First-principles data

Q: What does DFT (PBEsol) give for a (001)-oriented monoclinic Bi5Sn2Sr4 surface (P2/m) (9.9 Å thick film)?
A: The theoretical E_g is 0.00 eV.

Experimentally, Si0.5Ge0.5 (alloy, amorphous) has an optical gap of 1.43 eV (film, hydrogenated a-Si,Ge:H, about 50 at.% Ge, magnetron sputtered, Tauc plot).
Q: What does GAM give for a (001)-oriented tetragonal ordered Si0.5Ge0.5 surface (P4_122) (H-passivated thin film, t = 6.9 Å)?
A: The theoretical E_g is 1.99 eV.

Q: What does HSE06 hybrid DFT give for monoclinic HgMg3SSe3 (Pm)?
A: The theoretical E_g is 2.28 eV.

Q: What does HSE06 hybrid DFT give for a (110)-oriented cubic MgPdZnZr surface (F-43m) (18.3 Å thick film)?
A: The theoretical E_g is 0.00 eV.

Q: What does DFT (PBEsol) give for rhombohedral ordered Hf0.5Zr1.5Se3 (R3)?
A: The theoretical E_g is 0.00 eV.

Task: estimate the sX-LDA result for a (11-20)-oriented trigonal CaF6GaLi surface (P312) (5.1 Å thick film).
Answer: theoretical E_g 7.68 eV

Task: estimate the r²SCAN+D3(BJ) result for monoclinic HfSSe5SnTi (Cm).
Answer: theoretical E_g 0.35 eV

Q: What does DFT-LDA give for tetragonal Cu4Pd5V (P4/mmm)?
A: The theoretical E_g is 0.00 eV.